Computed values

| Compound | Case | Theory | (+3/+1) thermodynamic transition level above the valence band edge [eV] | (+3/+1) thermodynamic transition level below the conduction band edge [eV] | (+1/-1) thermodynamic transition level above the valence band edge [eV] | (+1/-1) thermodynamic transition level below the conduction band edge [eV] |
|---|---|---|---|---|---|---|
| OI-hafnium oxide | point defect Al_Hf | HSE | 0.62 | 5.35 | 1.48 | 4.49 |